First-principles data

Hf2CN (Pmmn) (-2.4% biaxial strain in the (100) plane) was studied in PET-MAD-S 1.6 (machine-learned potential), where its energy relative to the unstrained structure equals 21.76 meV atom⁻¹ and its average in-plane stress (tensile positive) equals -12.43 GPa.